crystal  case  functional  remark  work function (4.7 per nm²) [eV]  mean Bader charge per adsorbate (4.7 per nm²) [e]
acac/Ru(10-15)  1.69 nm² cell, acac: acetylacetonate  rev-vdW-DF2  a forced packing, past saturation  3.33  -0.64